Calculations on SnO (Pmn21) with r2SCAN+rVV10 yield a root-mean-square displacement of Sn along one axis at 0 K of 0.041 Å and a root-mean-square displacement of O along one axis at 0 K of 0.062 Å.
With r2SCAN+rVV10, we obtain for InOCl (Pmmn) a root-mean-square displacement of In along one axis at 0 K of 0.035 Å, a root-mean-square displacement of O along one axis at 0 K of 0.055 Å and a root-mean-square displacement of Cl along one axis at 0 K of 0.062 Å.